| formula | symmetry | case | theory | cell volume per atom [Å3/atom] |
|---|---|---|---|---|
| Ag2FeO12P3Zn2 | C2/c | - | r²SCAN+U | 11.1 |
| scandium rhenium nitride (Sc3ReN4) | Pm-3m | - | PBEsol | 10.5 |
| B25C6N25 | Pm | - | rev-vdW-DF2 | 8.9 |
| HgIn2Te3Se | P212121 | no spin | r²SCAN+rVV10 | 33.6 |
| AlAsTe3 | C2/m | - | HSEsol | 27.6 |
| B4CHf2Zr | R-3m | - | r²SCAN | 10.7 |
| TiSn4S6 | Cc | - | r²SCAN+rVV10 | 27.0 |
| POF3 | P-3m1 | - | r²SCAN+rVV10 | 24.4 |